an N dangling-bond defect (two Si back bonds) near the nitrogen-incorporated SiO2/Si(110) interface (d_int = 0.2 Å (in Si, from interface #2)) was studied in HSE06 hybrid DFT (remark: one site in one model; one charge is only metastable; the defect moves or rebonds away from this site; this method failed its lab check), where its transition level above valence band of Si (0/-1) equals 1.39 eV, its transition level below conduction band of Si (0/-1) equals -0.26 eV, its transition level above valence band of amorphous SiO2 (0/-1) equals 5.03 eV and its transition level below conduction band of amorphous SiO2 (0/-1) equals 2.44 eV.